Computed values

the gas-phase dissociative electron attachment e⁻ + GaF3(SMe2) → GaF2(SMe2)⁻ (as loosely held pieces) + F was studied in B2GP-PLYP-D3(BJ)//ωB97X-D3(BJ) (remark: not checked against measurements), where its thermochemical threshold Eth(0 K) equals 3.24 eV. Within ωB97M-V//ωB97X-D3(BJ), the H-loss channel forming SbH2⁻ in DEA to gaseous SbH3 (remark: not checked against measurements) is found to have a thermochemical threshold Eth(0 K) of 1.46 eV. dissociative ionization of gas-phase SiOF2 by electron impact to give SiF2⁺ + O + 2e⁻ was studied in ωB97M-V//ωB97X-D3(BJ) (remark: not checked against measurements), where its thermochemical threshold Eth(0 K) equals 15.88 eV. Within B2GP-PLYP-D3(BJ)//ωB97X-D3(BJ), the gas-phase dissociative electron attachment e⁻ + SeO2F2 → SeOF2⁻ + O (remark: not checked against measurements) is found to have a thermochemical threshold Eth(0 K) of 0.05 eV. dissociative ionization of gas-phase MoBr2(CO)4 by electron impact to give MoBr(CO)4⁺ + Br + 2e⁻ was studied in B2GP-PLYP-D3(BJ)//ωB97X-D3(BJ) (remark: not checked against measurements; a ground state's spin is unsure), where its thermochemical threshold Eth(0 K) equals 10.41 eV. dissociative electron capture by gaseous ClO3 to give ClO2 + O⁻ was studied in B2GP-PLYP-D3(BJ)//ωB97X-D3(BJ) (remark: not checked against measurements), where its thermochemical threshold Eth(0 K) equals 0.03 eV. dissociative electron capture by gaseous TaCl5(PH3) to give TaCl4(PH3) + Cl⁻ was studied in ωB97M-V//ωB97X-D3(BJ) (remark: not checked against measurements), where its thermochemical threshold Eth(0 K) equals -0.05 eV. gas-phase ZrF4⁺ production via e⁻ + ZrF4(C2H4) → ZrF4⁺ + C2H4 + 2e⁻ was studied in PBE0-D3(BJ)//ωB97X-D3(BJ) (remark: not checked against measurements), where its thermochemical threshold Eth(0 K) equals 13.95 eV. the F-loss channel forming MoF2Cl3⁻ in DEA to gaseous MoF3Cl3 was studied in PBE0-D3(BJ)//ωB97X-D3(BJ) (remark: not checked against measurements), where its thermochemical threshold Eth(0 K) equals -0.95 eV. Within ωB97M-V//ωB97X-D3(BJ), dissociative electron capture by gaseous HfOCl to give HfO + Cl⁻ (remark: not checked against measurements) is found to have a thermochemical threshold Eth(0 K) of 0.59 eV. Within PBE0-D3(BJ)//ωB97X-D3(BJ), ion-pair production in the gas phase (e + TaH2Cl → TaHCl⁺ + H⁻ + e) (remark: not checked against measurements) is found to have a thermochemical threshold Eth(0 K) of 10.02 eV. the gas-phase dissociative electron attachment e⁻ + Zr(vinyl)(OMe)3 → Zr(OMe)3 + C2H3⁻ was studied in r2SCAN-D4//ωB97X-D3(BJ) (remark: not checked against measurements), where its thermochemical threshold Eth(0 K) equals 2.72 eV.